Q: What does PBEsol ΔSCF on HSE06 geometries give for a Ga atom (bonded to 5 O at 1.85 to 2.29 Å; bonded to the added O; 1.4 Å into the amorphous InGa3Zn2O8 from the interface) at interstitial O (charge -2; 0.8 Å into the amorphous InGa3Zn2O8 from the interface) in a stack of amorphous Al2O3 on amorphous InGa3Zn2O8 (remark: atoms' shifts narrowly missed their lab check; one small model of the interface; includes a wider rearrangement of the stack; atoms move off their sites)?
A: The Ga 2p CLS vs. the same atom with the defect absent is -0.77 eV, the Ga 2p initial-state shift referenced to the same atom without the defect is -0.71 eV and the final-state (screening) contribution to the Ga 2p binding energy shift relative to the same atom in the defect-free structure is -0.06 eV.

Task: estimate the HSE06 ΔSCF on r2SCAN geometries result for a Ga atom (neighbours O at 1.86, 1.88, 1.92, 2.01, 2.12 and 2.17 Å; nearest metal Ga at 2.93 Å; 3.55 Å from the defect) at interstitial H (charge +1; as a hydroxyl; nearest metals Ga at 2.4 Å, Ga at 2.5 Å, Zn at 2.5 Å, Ga at 2.6 Å and Ga at 3.4 Å) in amorphous GaZnO_x (Ga/Zn = 2/1) (remark: not checked against measurements; a learned potential made the glass; includes a lasting rearrangement of the glass; without the cell's charged background, about 0.2 eV higher per unit of positive charge).
Answer: ΔEB(Ga 2p) with respect to the pristine-film Ga average -0.54 eV

Task: estimate the LAK ΔSCF on r2SCAN geometries result for a Ga atom (neighbours O at 1.89, 1.91, 1.92, 1.98 and 1.99 Å; nearest metal Ga at 2.94 Å) in amorphous InGaO_x (In/Ga = 1/2) (quenched structure 6, no defects) (remark: not checked against measurements; a learned potential made the glass).
Answer: ΔEB(Ga 2p) with respect to the pristine-film Ga average -0.53 eV

Q: What does HSE06 ΔSCF on r2SCAN geometries give for a Ga atom (neighbours O at 1.81, 1.81, 1.84 and 1.86 Å; nearest metal Ga at 3.16 Å) in amorphous InGaZnO_x (In/Ga/Zn molar ratio 2/3/1) (quenched structure 6, no defects) (remark: not checked against measurements; a learned potential made the glass)?
A: The ΔEB(Ga 2p) with respect to the pristine-film Ga average is 0.15 eV.

Q: What does LAK ΔSCF on r2SCAN geometries give for a Ga atom (with a share of the trapped electrons; neighbours O at 1.87, 1.93 and 2.02 Å; nearest metal Zn at 2.50 Å; 1.72 Å from the defect) at an O vacancy holding one H (charge -1; as H on metal; the missing O was bonded to 2 Ga and 1 Zn; nearest metals Zn at 1.7 Å, Ga at 1.7 Å, Ga at 2.1 Å, Zn at 3.4 Å and Ga at 3.5 Å) in amorphous GaZnO_x (Ga/Zn = 1/1) (remark: not checked against measurements; a learned potential made the glass; metals trap two of the electrons; without the cell's charged background, about 0.2 eV higher per unit of positive charge)?
A: The ΔEB(Ga 2p) with respect to the pristine-film Ga average is -0.85 eV.

Task: estimate the LAK ΔSCF on r2SCAN geometries result for a random atom in amorphous InGaZnO_x (In/Ga/Zn molar ratio 1/3/6) (in the absence of defects) (remark: not checked against measurements; a learned potential made the glass).
Answer: mean Ga 2p core-level binding-energy shift over 16 sites (relative to the Ga mean in the defect-free film) 0.00 eV, lowest Ga 2p core-level shift among 16 sites, relative to the mean Ga 2p binding energy of the defect-free film -0.36 eV, Ga 2p BE shift vs. the defect-free film's Ga mean (highest of 16 sites) 0.41 eV, dispersion (1 s.d.) of gallium 2p core-level shifts among 16 sites 0.22 eV, Ga 2p BE shift vs. the defect-free film's Ga mean (average of the 13 sites with 4 O as bonded neighbors) 0.03 eV and Ga 2p BE shift vs. the defect-free film's Ga mean (average of the 3 sites with 5 O as bonded neighbors) -0.15 eV

Task: estimate the r2SCAN ΔSCF result for Si on Ga's site next to a vacancy of P in zinc-blende GaP [F-43m] (charge 0, atom: Ga with 3 P at 2.40 to 2.55 Å and 1 Ga at 2.77 Å, 1.9 Å from the defect) (remark: such values missed their lab check, which had only other elements; one k-point can split like atoms by about 0.3 eV).
Answer: Ga 2p core-level shift relative to the perfect crystal -0.33 eV, Ga 2p initial-state CLS vs. defect-free bulk -0.18 eV and ΔEB(Ga 2p) due to final-state effects (vs. the pristine host) -0.15 eV

Task: estimate the HSE06 ΔSCF on r2SCAN geometries result for a Ga atom (with a share of the trapped electrons; neighbours O at 1.88, 1.94 and 2.08 Å; nearest metal Ga at 2.38 Å; 4.11 Å from the defect) at interstitial H (charge -1; as a hydroxyl; nearest metals Ga at 2.4 Å, Ga at 2.5 Å, Ga at 2.9 Å, Ga at 3.0 Å and Ga at 3.2 Å) in amorphous GaZnO_x (Ga/Zn = 5/1) (remark: not checked against measurements; a learned potential made the glass; metals trap two of the electrons; includes a lasting rearrangement of the glass; without the cell's charged background, about 0.2 eV higher per unit of positive charge).
Answer: ΔEB(Ga 2p) with respect to the pristine-film Ga average -0.53 eV

Task: estimate the LAK ΔSCF on r2SCAN geometries result for a Ga atom (neighbours O at 1.85, 1.87, 1.91, 1.97 and 2.09 Å; nearest metal Ga at 2.87 Å) in amorphous InGaO_x (In/Ga = 1/5) (quenched structure 3, no defects) (remark: not checked against measurements; a learned potential made the glass).
Answer: ΔEB(Ga 2p) with respect to the pristine-film Ga average -0.08 eV

Task: estimate the r2SCAN ΔSCF result for a Ga atom (with a share of the trapped electrons; neighbours O at 1.85, 1.90 and 1.94 Å; nearest metal Ga at 2.67 Å; 1.68 Å from the defect) at an O vacancy (charge 0; the missing O was bonded to 2 Ga and 1 Zn; nearest metals Ga at 1.5 Å, Ga at 1.7 Å, Zn at 2.1 Å, Ga at 3.2 Å and In at 3.5 Å) in amorphous InGaZnO_x (In/Ga/Zn molar ratio 10/1/1) (remark: not checked against measurements; a learned potential made the glass; it may ionize in a larger cell).
Answer: ΔEB(Ga 2p) with respect to the pristine-film Ga average -0.70 eV

Task: estimate the r2SCAN ΔSCF result for a Ga atom (neighbours O at 1.84, 1.85 and 1.89 Å; H at 1.53 Å; nearest metal In at 3.00 Å; 1.53 Å from the defect) at interstitial H (charge -1; as H on metal; nearest metals Ga at 1.5 Å, In at 2.3 Å, Ga at 3.4 Å, Ga at 3.7 Å and Zn at 3.8 Å) in amorphous InGaZnO_x (In/Ga/Zn molar ratio 3/2/1) (remark: not checked against measurements; a learned potential made the glass; usually not the lowest form at this charge; includes a lasting rearrangement of the glass; without the cell's charged background, about 0.2 eV higher per unit of positive charge).
Answer: ΔEB(Ga 2p) with respect to the pristine-film Ga average 0.10 eV

Q: What does r2SCAN ΔSCF give for a metal with a share of the trapped electrons at an O vacancy (charge 0) in amorphous InGaZnO_x (In/Ga/Zn molar ratio 3/1/1) (remark: not checked against measurements; a learned potential made the glass; some sites may ionize in a larger cell; some sites include a lasting rearrangement of the glass)?
A: The mean Ga 2p core-level binding-energy shift over 11 Ga sites (relative to the Ga mean in the defect-free film) is -0.24 eV, the Ga 2p CLS (min. of 11 Ga sites, site BE minus average Ga BE in the defect-free film) is -0.66 eV, the maximum ΔEB(Ga 2p) over 11 Ga-occupied sites, referenced to the mean for Ga in the defect-free film is 0.42 eV, the 1σ width of the Ga 2p core-level shift (CLS) distribution for the 11 sites where that species is Ga is 0.34 eV, the Ga 2p BE shift vs. the defect-free film's Ga mean (average of the 7 sites with 3 O as bonded neighbors) is -0.38 eV and the Ga 2p BE shift vs. the defect-free film's Ga mean (average of the 4 sites with 4 O as bonded neighbors) is 0.01 eV.

Task: estimate the HSE06 ΔSCF on r2SCAN geometries result for a Ga atom (with a share of the trapped electrons; neighbours O at 1.85, 1.91 and 1.92 Å; nearest metal Ga at 2.37 Å; 1.66 Å from the defect) at an O vacancy holding one H (charge -1; as H on metal; the missing O was bonded to 3 Ga; nearest metals Ga at 1.7 Å, Ga at 1.7 Å, Ga at 1.7 Å, Ga at 3.5 Å and Ga at 3.7 Å) in amorphous InGaZnO_x (In/Ga/Zn molar ratio 1/4/1) (remark: not checked against measurements; a learned potential made the glass; metals trap two of the electrons, and in HSE06 such forms are almost never as stable as charge +1; without the cell's charged background, about 0.2 eV higher per unit of positive charge).
Answer: ΔEB(Ga 2p) with respect to the pristine-film Ga average -0.66 eV

Q: What does PBEsol ΔSCF on HSE06 geometries give for a Ga atom (bonded to 3 N at 1.94 to 1.97 Å; 1.9 Å from the defect's centre; 4.0 Å into the GaN from the interface at the N face (000-1) of GaN) at an N vacancy (charge +1; 3.3 Å into the GaN from the interface at the N face (000-1) of GaN) in a stack of Si3N4/GaN (polar faces) (remark: atoms' shifts narrowly missed their lab check; one small model of the interface)?
A: The Ga 2p CLS vs. the same atom with the defect absent is 0.31 eV, the Ga 2p initial-state shift referenced to the same atom without the defect is 0.72 eV and the final-state (screening) contribution to the Ga 2p binding energy shift relative to the same atom in the defect-free structure is -0.41 eV.

Task: estimate the HSE06 ΔSCF result for a Ga atom (bonded to 2 N at 2.18 to 2.21 Å with an angle of 94°; 2.6 Å from the defect's centre; 0.2 Å into the GaN from the interface at the Ga face (0001) of GaN) at an N vacancy with added O (charge -1; 1.4 Å into the GaN from the interface at the Ga face (0001) of GaN) in a stack of SiO2/GaN (polar faces) (remark: atoms' shifts narrowly missed their lab check; one small model of the interface).
Answer: ΔEB(Ga 2p) with respect to the mean EB inside the GaN without the defect -1.22 eV

Task: estimate the r2SCAN ΔSCF result for a Ga atom (neighbours O at 1.87, 1.87 and 1.87 Å; H at 1.52 Å; nearest metal Ga at 2.94 Å; 1.52 Å from the defect) at an O vacancy holding one H (charge -1; as H on metal; the missing O was bonded to 3 Ga; nearest metals Ga at 1.6 Å, Ga at 1.9 Å, Ga at 2.1 Å, Ga at 3.2 Å and Ga at 3.4 Å) in a-Ga2O3 (remark: not checked against measurements; a learned potential made the glass; metals trap two of the electrons; without the cell's charged background, about 0.2 eV higher per unit of positive charge).
Answer: ΔEB(Ga 2p) with respect to the pristine-film Ga average -0.26 eV

Task: estimate the HSE06 ΔSCF result for a Ga atom (bonded to 1 O at 1.83 Å and 2 As at 2.45 to 2.47 Å; 3.2 Å from the defect's centre; 0.6 Å into the In0.5Ga0.5As from the interface) at an O vacancy (charge 0; 0.8 Å into the amorphous Al2O3 from the interface) in a stack of cation-terminated In0.5Ga0.5As(001) capped with Al2O3 (remark: atoms' shifts narrowly missed their lab check; one small model of the interface; the alloy is an ordered stand-in; atoms move off their sites).
Answer: ΔEB(Ga 2p) with respect to the mean EB inside the In0.5Ga0.5As without the defect 0.84 eV

Q: What does HSE06 ΔSCF give for a Ga atom (bonded to 3 N at 1.89 to 1.91 Å and 1 Cl at 2.40 Å; bonded to the added Cl; 1.2 Å into the GaN from the interface at the Ga face (0001) of GaN) at a Ga dangling bond (backed by three N) with added Cl (charge +2; at the interface at the Ga face (0001) of GaN) in a stack of Al2SiO5/GaN(0001) (remark: atoms' shifts narrowly missed their lab check; one small model of the interface; includes a wider rearrangement of the stack; atoms move off their sites)?
A: The Ga 2p CLS vs. the same atom with the defect absent is 1.55 eV.

Q: What does HSE06 ΔSCF on r2SCAN geometries give for a metal with a share of the trapped electrons at interstitial H (charge -1; with two electrons trapped on metals) in amorphous InGaO_x (In/Ga = 1/1) (remark: not checked against measurements; a learned potential made the glass; without the cell's charged background, about 0.2 eV higher per unit of positive charge; some sites may ionize in a larger cell; most sites include a lasting rearrangement of the glass; most sites are probably less stable than at charge +1)?
A: The mean Ga 2p core-level binding-energy shift over 11 Ga sites (relative to the Ga mean in the defect-free film) is -0.65 eV, the Ga 2p CLS (min. of 11 Ga sites, site BE minus average Ga BE in the defect-free film) is -1.32 eV and the maximum ΔEB(Ga 2p) over 11 Ga-occupied sites, referenced to the mean for Ga in the defect-free film is -0.19 eV.

Q: What does LAK ΔSCF on r2SCAN geometries give for a Ga atom (neighbours O at 1.82, 1.84, 1.84 and 1.85 Å; nearest metal Zn at 3.05 Å) in amorphous GaZnO_x (Ga/Zn = 1/5) (quenched structure 3, no defects) (remark: not checked against measurements; a learned potential made the glass)?
A: The ΔEB(Ga 2p) with respect to the pristine-film Ga average is 0.18 eV.

Task: estimate the HSE06 ΔSCF result for a Ga atom (bonded to 1 H at 1.54 Å, 1 O at 1.86 Å and 2 Sb at 2.72 to 2.77 Å; 0.2 Å into the GaSb from the interface) in a stack of Al2O3 film on the Ga-terminated GaSb(001) substrate (remark: atoms' shifts narrowly missed their lab check; one small model of the interface).
Answer: Ga 2p core-level shift with respect to the mean binding energy in the GaSb interior 0.07 eV

Q: What does r2SCAN ΔSCF give for a Ga atom (neighbours O at 1.82, 1.85 and 1.85 Å; H at 1.67 Å; nearest metal Ga at 2.98 Å; 1.67 Å from the defect) at an O vacancy holding one H (charge +1; as H on metal; the missing O was bonded to 3 Ga; nearest metals Ga at 1.8 Å, Ga at 1.8 Å, Ga at 3.3 Å, Ga at 3.4 Å and Ga at 3.4 Å) in amorphous In-Ga-Zn oxide (In:Ga:Zn = 1:3:2) (remark: not checked against measurements; a learned potential made the glass; without the cell's charged background, about 0.2 eV higher per unit of positive charge)?
A: The ΔEB(Ga 2p) with respect to the pristine-film Ga average is 0.62 eV.

Task: estimate the r2SCAN ΔSCF result for a Ga atom (with a share of the trapped electrons; neighbours O at 1.85, 1.88 and 1.89 Å; nearest metal Zn at 2.45 Å; 4.6 Å from the defect) at interstitial H (charge -1; as a hydroxyl; nearest metals Zn at 2.6 Å, Zn at 2.7 Å, In at 3.0 Å, Ga at 3.5 Å and In at 3.8 Å) in amorphous InGaZnO4 of low density (4.75 g/cm³) (remark: not checked against measurements; a learned potential made the glass; the structure isn't a minimum in HSE06; metals trap two of the electrons, and in HSE06 such forms are almost never as stable as charge +1; includes a lasting rearrangement of the glass; without the cell's charged background, about 0.2 eV higher per unit of positive charge).
Answer: ΔEB(Ga 2p) with respect to the pristine-film Ga average -0.90 eV

Task: estimate the PBEsol ΔSCF on r2SCAN geometries result for the Ga-C pair (Ga_Hf–C_O) in ordered Hf0.5Zr0.5O2 [Pc] (polar orthorhombic phase, Hf and Zr in alternate (001) planes, charge -3, on the O site with 2 Hf at 2.12 to 2.24 Å and 2 Zr at 2.15 to 2.26 Å, atom: Ga with 1 C at 1.94 Å and 4 O at 1.94 to 2.44 Å, part of the defect) (remark: such values missed their lab check, which had only other elements).
Answer: Ga 2p binding energy minus that of gallium substituting for hafnium in charge state -1 -0.96 eV